Crystal, Space group, Case, Functional, Remark, Theoretical bandgap energy [eV]
GeNS3, "R-3, #148", at the lattice parameters of SnNS3, LDA, -, 0.00
Cu3In2Sn3, R-3m, -, HSE06, doubtful: it relaxed to a cell whose proportions differ from the given one's by over 8%, 0.00
Ta2WMoSe8, "P-6m2, #187", +0.8% axial strain in the [11-20] direction, HSE06+D3(BJ), -, 0.00
MnAl6Sn2, "P-62m, #189", -, WC, -, 0.00